Simulation summary

Within r2SCAN+rVV10, a C atom (bonded to 3 H and C; one of 8 alike) of intact adsorbed Hf(NEt2)4 on F/a-SiO2 at 4.1 F atoms nm⁻² (coverage 0.69 per nm²) (remark: one small patch, and a learned potential made the glass; the surface is metastable, as it has a lower form) is found to have a bonded C–H distance of 1.09 Å, a r(C-C) of 1.53 Å and a vertical offset Δz from the highest non-H atom of the pre-adsorption surface of 1.5 Å.